Cl7KMo2O2 (C2/c) | r²SCAN+U+rVV10 | width of the fully spin-polarized energy window below the VBM: 0.47 eV | energy of the other spin channel's band edge above the conduction band minimum: 0.25 eV
Ca2K3O6U (C2/m) | r²SCAN+U | width of the fully spin-polarized energy window below the VBM: 1.44 eV | energy of the other spin channel's band edge above the conduction band minimum: 0.12 eV